{"compound": "(101)-oriented alpha-cristobalite SiO2 with a surface concentration of 4.9 NH2/nm2", "system": "reaction N-H* + SiH(NMe2)3 → N-SiH(NMe2)2* + HNMe2 (first ligand exchange), 1.63 nm² surface cell", "method": "r2SCAN+rVV10", "remark": "the surface is metastable, as it has a lower form; charges from the smooth valence density", "Bader charge on the reacting H atom in the transition state [e]": 0.52, "Bader charge on the reacting Si atom in the transition state [e]": 2.92}